Simulation summary

Q: What does r2SCAN give for tetragonal NbMoAl₆ in P4/mmm?
A: The density of electronic states g(E) within roughly 0.2 eV on either side of the Fermi level is 0.417 states/eV per atom.

Task: estimate the r2SCAN result for tetragonal NpPd₂Si₂ in I4/mmm (remark: not the ground state).
Answer: magnetic moment 0.80 Bohr magnetons per atom

Q: What does MACE-MPA-0 (machine-learned potential) give for triclinic Ca₂CrN₃ in P-1?
A: The isotropic shear modulus μ (Hill approximation) is 41.25 GPa, the VRH Young's modulus is 105.8 GPa, the VRH Poisson's ratio is 0.282, the longitudinal acoustic velocity (polycrystalline average) is 6.244 km s⁻¹, the vt (polycrystal) is 3.440 km s⁻¹ and the elastic-constant Debye temperature TD is 475.5 K.

Q: What does N12 give for TiNi2Pt in P4/mmm (+1.5% biaxial strain in the (001) plane) (remark: doubtful: the average over energy may be far from the value at the Fermi level itself, and can even change the other way)?
A: The density of electronic states g(E) within roughly 0.2 eV on either side of the Fermi level is 0.645 states/eV per atom.

Task: estimate the r2SCAN result for orthorhombic Mn₂AlGaGe₂ in Imma (spins ferromagnetic).
Answer: density of electronic states g(E) within roughly 0.4 eV on either side of the Fermi level 0.390 states/eV per atom, spin polarisation of the electronic states near the Fermi level 20.67 % and max. atomic spin moment ms 2.392 μ_B

Task: estimate the optB88-vdW result for trigonal W₂MoSiC₄ in P3m1 (P3m1 order with 40% unlike pairs).
Answer: density of electronic states g(E) within roughly 0.4 eV on either side of the Fermi level 0.561 states/eV per atom

Q: What does r2SCAN give for orthorhombic Cu₃SeF₈ in C222?
A: The formation enthalpy is -1.46 eV atom⁻¹.

Q: What does r2SCAN give for tetragonal CrCu₃ in I4/mmm?
A: The formation enthalpy is 0.12 eV atom⁻¹.

Q: What does PET-OMat-S (machine-learned potential) give for rhombohedral SrPtCuZn in R3m?
A: The V/N is 22.1 Å³ per atom.

Task: estimate the HISS result for trigonal NbCr₃Al₂C₂ in P3m1 (-1% biaxial strain in the (0001) plane).
Answer: strain energy 3.426 meV/atom and mean in-plane stress (negative in compression) -4.728 GPa

Q: What does r2SCAN give for rhombohedral Pb₃MgSnSe₅ in R-3m (R-3m order with 33% unlike pairs)?
A: The formation enthalpy is -0.75 eV atom⁻¹.

Task: estimate the r2SCAN result for tetragonal Rb₂MoOCl₅ in I4mm (on the lattice of K2MoOCl5).
Answer: calculated band-gap energy 1.39 eV